compound, symmetry, case, method, remark, result
GaInN2, Cc, "neutral In antisite on the Ga site (site 1 of 2), 32-atom supercell, referenced to the pure elements", r²SCAN, -, E_f 1.10 eV
Ga6Y, P4/nbm, "neutral Y antisite on the Ga site (5-fold site), 28-site supercell, μ_Ga at the Ga-rich limit", SevenNet-l3i5 (machine-learned potential), -, E_f 1.99 eV
Zn3MgC4N8, R-3m, -, DFT-LDA, -, average electron effective mass 0.65 mₑ
Cs2TiF6, Fm-3m, "Sb substituting for Ti, 1 in 4", HSE, -, calculated maximum bandgap in the neighbourhood of the Fermi energy 4.710 eV; calculated energy separation between the highest filled and lowest empty states 1.720 eV; M_tot per cell 1 μB; largest atomic spin magnetic moment 0.379 μB
CaBi2ZrO6, R3, "Cd substituting for Bi (site 2 of 2), 1 in 8", DFT-LDA, doubtful: it includes the strain energy of another functional's geometry, energy of substitution 1.65 eV
Pd9VTa2, P4/mmm, -, r²SCAN, not the ground state, lattice constant a 3.935 angstrom; cell parameter along the c axis 11.76 angstrom
Ga3Nb4Ta, I4/mcm, -, PET-OMAD-S (machine-learned potential), -, ΔE_f -0.35 eV per atom
ilmenite-type MgGeO3, R-3, "C incorporated on the Ge sublattice, substitution level 1/8", mBEEF, doubtful: it includes the strain energy of another functional's geometry, energy of substitution 3.39 eV
IrSrBN, P4/nmm, -, MACE-MPA-0 (machine-learned potential), -, K_0 109 GPa
Ga4InAs4Sb, Imm2, "(100) surface plane, slab thickness = 4.1 Å", HSE, -, VBM depth below vacuum 5.30 eV
PdBaGe2, R-3m, "(11-20) surface plane, slab thickness = 6.4 Å", r²SCAN, -, average nearest-neighbor distance ⟨d_NN⟩ 2.735 angstrom; height difference between the highest and lowest nuclei in the film 4.841 angstrom; separation of the closest pair of atoms 2.476 angstrom
TiVC, I-42d, "(110) surface, 9.7 Å film", GGA-PBEsol, -, surface energy per unit area 3.26 J m-2
CoY2MgC, P4/mmm, "Mn incorporated on the Co sublattice, substitution level 1/6", r²SCAN, -, lattice constant a 5.075 angstrom; cell parameter along the c axis 3.667 angstrom; average bond length at the dopant site (2 nearest neighbors) 1.842 angstrom; volume change per atom 0.185 %
Ru2MgGe2, I4/mmm, -, GGA-PBEsol, -, DOS within ~0.2 eV of E_F 0.254 states/eV per atom; G_Hill 34.42 GPa; modulus of elasticity (Hill average) 95.45 GPa; C11 182.7 GPa; C12 130.0 GPa; C13 107.7 GPa
Pt7Ti, I4/mmm, "(100) surface plane, slab thickness = 7.8 Å", MEAM (force field), -, surface energy per unit area 2.55 J m-2
InRuLa3, P6_3/mmc, -, GGA-PBEsol, -, ΔE_f -0.39 eV per atom
Pd12NbZrSb2, I4/mmm, -, PET-MAD-S 1.6 (machine-learned potential), -, ΔE_f -0.50 eV per atom
AlLa2Mg, Fm-3m, "(110) surface plane, slab thickness = 13.5 Å", HSE, doubtful: it includes the strain energy of another functional's geometry, surface energy per unit area 0.92 J m-2
AlGaPt2Sr, I-4m2, "(100) surface plane, slab thickness = 4.2 Å", GGA-PBEsol, -, surface energy per unit area 1.19 J m-2
Zn3NiZr4, P4/mmm, "(110) surface plane, slab thickness = 11.5 Å", HSE, -, DOS within ~0.2 eV of E_F 0.700 states/eV per atom
KCsSiH6, F-43m, "neutral K interstitial, 72 atoms per supercell", HSE, "doubtful: the k-mesh, or the interpolation on it, may be too coarse", calculated maximum bandgap in the neighbourhood of the Fermi energy 2.858 eV
Pt4AgZn5, P4/mmm, "(101) surface, 8.4 Å film", MS-PBEl, -, work function φ 4.38 eV
CsTe2O6, Fd-3m, "neutral interstitial Xe, 36-atom supercell, referenced to the pure elements", PET-OMAD-S (machine-learned potential), -, E_f 3.63 eV
BaLaZn2Si2, P-3m1, "(11-20) surface, 6.4 Å film", HSE, doubtful, DOS within ~0.2 eV of E_F 0.333 states/eV per atom